Computed values

At the B3LYP-D4/C-PCM level, the first intermediate in the aqueous cleavage of the Si-O bond of Si(OSiH3)(OH)2-OH (a cluster model of SiO2) by HF with HCl (3 further explicit waters, etchant at 1 mol/L, its parts already together, associative path; at this point: adduct) shows a Si–O_LG distance (LG: leaving group) of 1.658 Å, a d(Si–F) of the new bond of 1.705 Å and a new bond–leaving group bond angle of 93 deg.
According to B3LYP-D4/C-PCM, the intermediate in the aqueous cleavage of the Si-O bond of Si(OH)3-OH by F⁻ (no further explicit waters, etchant at 1 mol/L, associative path; at this point: adduct) has a Si–O_LG distance (LG: leaving group) of 1.690 Å, a d(Si–F) of the new bond of 1.790 Å and a new bond–leaving group bond angle of 88 deg.
At the B3LYP-D4/C-PCM level, TS2 for Si-O bond cleavage in Si(CH3)(OH)2-OSiH3 by HF in water, a cluster model of a low-k organosilicate (1 further explicit water, etchant at 1 mol/L, associative path; at this point: Si-O breaks and 2 H transfers) shows a Si–O_LG distance (LG: leaving group) of 1.807 Å and an imaginary frequency (absolute value) of 308 1/cm.
At the B3LYP-D4/C-PCM level, the first intermediate in the aqueous cleavage of the Si-O bond of Si(CH3)(OH)2-OSiH3 (a cluster model of a low-k organosilicate) by water (2 further explicit waters, in pure water, associative path; at this point: adduct) shows a Si–O_LG distance (LG: leaving group) of 1.802 Å.